Computed values

Task: estimate the r2SCAN result for the (10-14) surface of Zr2FeNiSb2 (R3m) (no spin) (remark: may be polar).
Answer: γ_surf 1.89 J m⁻²

Task: estimate the r2SCAN result for the (013) facet of WPt₂ intermetallic (Immm, No. 71).
Answer: γ_surf 2.53 J m⁻²

Task: estimate the r2SCAN result for the (110) surface of PbCu2O2 (C2/c).
Answer: γ_surf 0.51 J m⁻²

Task: estimate the r2SCAN result for the (110) facet of NbGe (niobium germanide) (Pnma, No. 62).
Answer: γ_surf 0.87 J m⁻²